DFT results

* monoclinic ZrO₂, aluminum–hydrogen complex (Al_Zr–Hᵢ), charge +1, spin 1/2, about C1 symmetry, nucleus: O with 3 Zr at 2.14 to 2.23 Å, with the most spin: HSE06 (remark: a lower, rearranged state exists) isotropic ¹⁷O hyperfine constant A_iso -51.9 MHz, ¹⁷O anisotropic HFCC A_aniso (A∥ = A_iso + 2A_aniso) -118 MHz, ¹⁷O quadrupolar coupling constant CQ -12.6 MHz, asymmetry parameter η 0.03, N↑ − N↓ in the atom's Voronoi cell 0.770 electrons, integrated s spin density inside the atomic PAW sphere 0.012 electrons
* monoclinic HfO₂ [P2₁/c], scandium atom occupying a hafnium lattice site (ScHf), charge +1, spin 1, about C1 symmetry, nucleus: O with 3 Hf at 2.04 to 2.21 Å, 2.64 Å from the atom with the most spin: PBEsol on HSE06 geometries (remark: a lower, rearranged state exists) isotropic ¹⁷O hyperfine constant A_iso -5.46 MHz, ¹⁷O anisotropic HFCC A_aniso (A∥ = A_iso + 2A_aniso) -6.96 MHz, ¹⁷O quadrupolar coupling constant CQ -1.59 MHz, N↑ − N↓ in the atom's Voronoi cell 0.107 electrons